| Compound | Space group | Theory | Bulk modulus K [GPa] |
|---|---|---|---|
| Ti2Ca5N6 | C2/m, #12 | r2SCAN meta-GGA | 89 |